First-principles data

Task: estimate the r²SCAN+rVV10 result for Hf(NEtMe)4 adsorbed on hydroxylated α-Al2O3(0001), with 15.3 bridging OH per nm² (non-dissociative adsorption, θ = 0.73 nm⁻²) (remark: not checked against measurements).
Answer: adsorption energy (negative if bound) -1.09 eV

Q: What does optB88-vdW//rev-vdW-DF2 give for surface-bound Cl atom on Si-terminated CoSi₂(111) (remark: the same calculation in rev-vdW-DF2 missed its lab check)?
A: The adsorption energy (negative if bound) is -3.16 eV and the formation energy (against HCl(g) and H2(g)) is -0.96 eV.

Q: What does r²SCAN+rVV10 give for atomic H adsorbed on diamond(100)-(2×1), with one H on each dimer atom (surface concentration 0.99E14 cm-2) (remark: not checked against measurements)?
A: The adsorption energy (negative if bound) is -0.10 eV and the adsorption energy (against half a free H2 molecule) is 2.24 eV.

Task: estimate the rev-vdW-DF2 result for SOCl2 adsorbed on TiN(111), with a full layer of NH in the places of the next N (coverage 1.08 per nm², intact) (remark: not checked against measurements; an idealized termination; at best metastable, as a reacted form is lower in r2SCAN+rVV10; a bond of the surface opens).
Answer: adsorption energy (negative if bound) -1.49 eV